First-principles data

According to r2SCANh, Zn16OsSi15N32 in P1 has a theoretical electronic band gap E_g with SOC included of 2.21 eV, a density ρ of 5.27 g/cm3 and a decomposition energy (negative if stable) of 54 meV per atom.

At the r2SCANh level, LaSmO2I2 in P4mm (remark: 4f levels left out) shows a theoretical E_g^dir of 4.75 eV.

At the r2SCAN+rVV10 level, a (10-1)-oriented K2NaBiO4 surface in P2/c (against: water) shows a VBM depth below vacuum (semi-local functional) of 4.71 eV and a semilocal electron affinity χ = E_vac − E_C of 3.06 eV.

At the HSE06 hybrid DFT level, Sc4Zr3O12 in R3 shows a ΔH_f of -3.6 eV/atom.

According to r2SCAN meta-GGA, a (010)-oriented monoclinic Bi4Ti3O12 surface has a surface energy γ of 1.0 J/m².

Measurements on Cd(OH)Cl (P63mc) find a formation enthalpy of -119 kcal/mol (298 K). At the r2SCAN+rVV10 level, Cd(OH)Cl in P6_3mc shows a ΔH_f of -1.3 eV/atom.

At the r2SCAN meta-GGA level, BaLa2Co5NiSi6 in I-4m2 shows an average surface energy γ_avg of the Wulff particle of 1.29 J/m², a fractional area of the dominant set of symmetry-equivalent faces on the Wulff polyhedron of 30 %, a degree of flatness of the equilibrium particle shape of 1.7, a degree of elongation of the equilibrium particle shape of 1 and a formation energy E_f of 5 nm NPs of -0.401 eV/atom.

At the r2SCAN meta-GGA level, H in an interstitial position (H_i) in Y16Pt7Ge8 in Pm shows a H–host binding energy for a single guest atom of 0.97 eV, a relaxation volume of one H interstitial of 0.4 Å3 and a change in the cell's net magnetic moment due to a single hydrogen interstitial of -0.85 μ_B.

At the vdW-DF-cx level, Bi2SeS2 in Pnma shows a density ρ of 7.35 g/cm3 and a decomposition energy (negative if stable) of 6 meV per atom.

According to r2SCAN+rVV10, V2P4S13 in P-1 has a maximum local magnetic moment of 1.71 μ_B, a μ_0M_s of 0.00 T and an energy gain of the FM state over the most stable alternative spin configuration of -1 meV per magnetic atom.

According to r2SCAN meta-GGA, the (-111) surface of Cs4Li4Cu2Ga2Se5S3 in P1 has a surface energy γ of 0.3 J/m².

At the HSE06 hybrid DFT level, Li2Sc3Ti4N9 in C2/m shows a mean atomic volume of 10 A^3/atom.